First-principles data

Crystal & Symmetry & Case & Method & Result \\
\hline
2H-carborundum & - & - & DFT (LDA) & lowest ω_opt(Γ) (< 0 if imaginary) 264.5 cm⁻¹ \\
GaAsP2Te6 & R3 & - & r2SCAN+rVV10 & lowest ω_opt(Γ) (< 0 if imaginary) 30.36 cm⁻¹ \\
CsMgBr3 & P63/mmc & on the lattice of CsCdBr3 & DFT-r2SCAN & lowest ω_opt(Γ) (< 0 if imaginary) 17.54 cm⁻¹; one-third of the trace of the high-frequency dielectric tensor 2.806; isotropically averaged refractive index n(λ → ∞) 1.675; birefringence Δn (ne − no) 0.024 \\
HfMoV₂O₈ & #3 & - & PET-OMat-S (machine-learned potential) & lowest ω_opt(Γ) (< 0 if imaginary) -373.0 cm⁻¹ \\
thallium indium sulfide-III & - & - & WC & lowest ω_opt(Γ) (< 0 if imaginary) 35.93 cm⁻¹ \\
PbSi₅ & #156 & - & DFT-PBEsol & lowest ω_opt(Γ) (< 0 if imaginary) 51.04 cm⁻¹ \\
In2GaSb3 & I-4m2 & - & DFT (LDA) & lowest ω_opt(Γ) (< 0 if imaginary) 39.19 cm⁻¹ \\
MgSiN2 & R-3m & - & DFT-PBEsol & lowest ω_opt(Γ) (< 0 if imaginary) 281.8 cm⁻¹; one-third of the trace of the high-frequency dielectric tensor 5.207 \\
Pb₂GeSe₃ & #164 & - & DFT-PBEsol & lowest ω_opt(Γ) (< 0 if imaginary) -38.04 cm⁻¹ \\
SnSi₃ & #115 & -1% (110) biaxial strain & DFT-PBEsol & lowest ω_opt(Γ) (< 0 if imaginary) 83.83 cm⁻¹ \\
tantalum(IV) selenide & - & freestanding sheet & vdW-DF2 & lowest ω_opt(Γ) (< 0 if imaginary) 114.8 cm⁻¹ \\
BaHfSiCl & #160 & - & PET-MAD-S 1.6 (machine-learned potential) & lowest ω_opt(Γ) (< 0 if imaginary) 60.90 cm⁻¹ \\
Mg₂BiTaN₄ & #119 & - & PET-OMat-S (machine-learned potential) & lowest ω_opt(Γ) (< 0 if imaginary) -216.9 cm⁻¹ \\
OsSb2 & Pnnm & -2% uniaxial strain along [100] & PET-OMat-S (machine-learned potential) & lowest ω_opt(Γ) (< 0 if imaginary) 88.52 cm⁻¹ \\
In₂Ga₂SiO₈ & #12 & - & SevenNet-0 (machine-learned potential) & lowest ω_opt(Γ) (< 0 if imaginary) -119.9 cm⁻¹ \\
alpha-zirconium & - & +0.5% strain applied along the [0001] axis & EAM (force field) & lowest ω_opt(Γ) (< 0 if imaginary) 86.46 cm⁻¹ \\